{"compound": "HfO2", "space_group": "Pca21", "system": "Sc on Hf's site next to interstitial H, charge -1, spin 1/2, about C1 symmetry, nucleus: Hf with 7 O at 2.03 to 2.27 Å, 4.71 Å from the atom with the most spin", "method": "HSE06", "remark": "hardly checked against measurements for such a metal; this charge is never the stable one; the electron may be partly the host's own; the orbital term is left out, and may be large; the isotropic part lacks core polarization", "isotropic hyperfine coupling constant of ¹⁷⁷Hf [MHz]": 20.7, "axial part (A∥ − A_iso)/2 of the ¹⁷⁷Hf hyperfine tensor [MHz]": 0.60}